First-principles data

W3Se2Te4 in P-6m2, no. 187, -1% equibiaxial strain in (0001) / r2SCAN+rVV10 / energy relative to the unstrained cell: 2.892 meV/atom / mean in-plane stress, positive in tension: -1.855 GPa